Calculated properties

tetragonal CaIr₂SiPb (space group I4mm, #107)
functional: HSE06
bulk elastic modulus: 103 GPa

orthorhombic ZnVAlO₄ (space group Imma, #74)
functional: CHGNet 0.3.0 (machine-learned potential)
bulk elastic modulus: 142 GPa

tetragonal NbW₃ (space group P4/mmm, #123)
functional: LDA
bulk elastic modulus: 300 GPa

hexagonal MgTiAu₂ (space group P6₃/mmc, #194)
functional: GGA-PBEsol
bulk elastic modulus: 125 GPa

hexagonal YAu₂Ga₃ (space group P6/mmm, #191)
functional: GGA-PBEsol
bulk elastic modulus: 103 GPa

rhombohedral RbZnCdBO₃Cl₂ (space group R3, #146)
functional: MACE-MPA-0 (machine-learned potential)
bulk elastic modulus: 30 GPa

MgHfO3 (space group R-3)
functional: PET-OMat-S (machine-learned potential)
bulk elastic modulus: 144 GPa

CaLaAuGa (space group F-43m)
functional: PET-OMat-S (machine-learned potential)
bulk elastic modulus: 52 GPa

tetragonal Fr₂NaScBr₂Cl₄ (space group I4/mmm, #139)
functional: PET-MAD-S 1.6 (machine-learned potential)
bulk elastic modulus: 20 GPa

Ca2HFCl2 (space group P-4m2)
functional: HSE12
bulk elastic modulus: 45 GPa

Ta4Nb7Mo (space group I4/mmm)
functional: SevenNet-0 (machine-learned potential)
bulk elastic modulus: 194 GPa

CaLa2PtAl3Ge2 (space group Amm2)
functional: PET-OMat-S (machine-learned potential)
bulk elastic modulus: 71 GPa